Simulation summary

ordered In₀.₁₂₅Ga₀.₆₂₅Al₀.₂₅N [P4̄m2, #115], substitutional Si on the N site (next to 1 Al and 3 Ga), 1 out of 16 | DFT-LDA | calculated electronic gap between occupied and empty levels 0.000 eV
La₈SbAs₄S₃ [R3̄m, #166] | DFT (r2SCAN) | C33 108.7 GPa | C44 56.66 GPa | excess enthalpy over a mechanical mixture of R3̄m La₈As₅S₃ and R3̄m La₈Sb₅S₃ 12.61 meV atom⁻¹ | Poisson's ratio (Voigt–Reuss–Hill average) 0.252 | longitudinal sound velocity v_l (polycrystalline) 4.668 km/s | aggregate shear-wave velocity V_S 2.688 km/s
InIr₂Sc [P4/mmm, #123], neutral Sc-site vacancy, 32-atom supercell, referenced to the pure elements | MACE-MPA-0 (machine-learned potential) | formation enthalpy 4.3 eV
CuCa₄ [P1̄, #2], substitutional Ag on the Cu site, 1 out of 6 | rev-vdW-DF2 | density of states N(E) averaged over approximately E_F ± 0.4 eV 0.947 states/eV per atom
Cd₂Pd₅Ag [I4/mmm, #139] | OFR2 (remark: doubtful: it includes the strain energy of another functional's geometry) | excess enthalpy over a mechanical mixture of Pm3̄m Ag₃Cd and Pm3̄m Pd₃Cd -33.45 meV atom⁻¹
Ga₃NAsSb [Cm, #8], (010) face, slab thickness = 7.6 Å | hybrid DFT (HSE06) | calculated minimum direct band gap 1.694 eV
Ir4Ni [R-3m], (10-11) surface, 9.3 Å film | DFT (r2SCAN) | density of states N(E) averaged over approximately E_F ± 0.2 eV 1.340 states/eV per atom
ordered Hg₀.₅Zn₀.₅S₀.₅Te₀.₂₅Se₀.₂₅ [Cm, #8] | DFT (r2SCAN) | formation energy per atom -0.5 eV atom⁻¹
NiMo₂W₃ [Amm2, #38], (010) face, slab thickness = 9.7 Å | DFT (r2SCAN) | γ_surf 3.3 J/m2
ScInAlN3 [P3m1], neutral N vacancy (next to 3 In and 1 Sc), 48-atom cell | r²SCANh (remark: doubtful) | total magnetic moment per cell 0.500 μ_B | largest on-site spin moment 0.059 μ_B
Ti₂Se [C2/m, #12] | SevenNet-0 (machine-learned potential) | formation energy per atom -0.8 eV atom⁻¹
CsHF₂ (cesium hydrogen difluoride) [C2/m, #12] | hybrid DFT (HSE06) (remark: doubtful) | harmonic average of the effective mass of holes over crystal directions 3.580 m_0
tetragonal yttrium niobate, substitutional Te on the Nb site, 1 out of 10 | hybrid DFT (HSE06) | substitution energy 8.0 eV
Ni₃Fe₂Mn [P4/mmm, #123], (101) face, slab thickness = 9.5 Å | DFT (PBEsol) | WF 4.4 eV
Al₅Zn₃ [R3̄m, #166] | MACE-MPA-0 (machine-learned potential) | B_0 71 GPa
Y2ZrO5 [C2/c], neutral O vacancy (site 3 of 3), 32-atom cell, from the pure elements | optPBE-vdW (remark: doubtful: it includes the strain energy of another functional's geometry) | formation enthalpy 7.1 eV
Co (cobalt) [P6/mmm, #191], (0001) face, slab thickness = 8.8 Å | DFT (PBEsol) | density of states N(E) averaged over approximately E_F ± 0.2 eV 1.082 states/eV per atom | spin polarization near E_F -72.05 % | largest on-site spin moment 1.718 μ_B | local orbital moment on the most magnetic species 0.064 μ_B
Ni₄CoFe [Pmm2, #25], (110) face, slab thickness = 6.0 Å | SOGGA | WF 5.0 eV
ScZr2Al [P4/mmm], Mn substituting for Zr, 1 in 16 | DFT (r2SCAN) (remark: doubtful: it includes the strain energy of another functional's geometry) | substitution energy 0.5 eV
MgLaPt4Al2 [R-3m], (11-20) surface, 10.7 Å film | r²SCAN+rVV10 | density of states N(E) averaged over approximately E_F ± 0.2 eV 0.390 states/eV per atom
Nb2CoRh [C2/m] | hybrid DFT (HSE06) | density of states N(E) averaged over approximately E_F ± 0.4 eV 0.711 states/eV per atom
GaZn₅Mn₂ [Pbam, #55], neutral Mn-site vacancy, 32-atom supercell, referenced to the pure elements | DFT (r2SCAN) | formation enthalpy 1.0 eV
Al₂Ba₃Ge₂ [Immm, #71] | DFT (PBEsol) | lowest q = 0 optical phonon frequency ν_opt (minus sign if imaginary) 50.16 cm-1
MgPbSn2Te4 [P2/m], Al substituting for Sn (site 1 of 2), 1 in 8 | DFT (PBEsol) | calculated electronic gap between occupied and empty levels 0.000 eV